Simulation summary

MACE-MPA-0 (machine-learned potential) run on rhombohedral Si5C3 (R3m), +2% strain along [0001], no Poisson relaxation finished: frequency of the lowest Γ-point optical mode (negative values denote imaginary frequencies) = 93.36 cm⁻¹